First-principles data

HISS gives tetragonal ScHfIr2(110) surface (P4/mmm) (4.4 Å film) (remark: doubtful) a mean density of states in a window of roughly ±0.2 eV centred on EF of 0.553 states/eV per atom.